First-principles data

An O atom (bonded to 1 Ga and 3 Zn; 2.50 Å from the defect) at interstitial H (charge +1; as a hydroxyl; nearest metals Ga at 2.5 Å, Ga at 2.6 Å, Ga at 2.7 Å, In at 2.8 Å and Zn at 2.8 Å) in amorphous InGaZnO₄ generated with a cooling rate of 270 K/ps was studied in r2SCAN meta-GGA (remark: such values missed their lab check; a learned potential made the glass), where its quadrupole coupling C_Q of ¹⁷O equals 5.10 MHz and its field-gradient asymmetry η equals 0.49.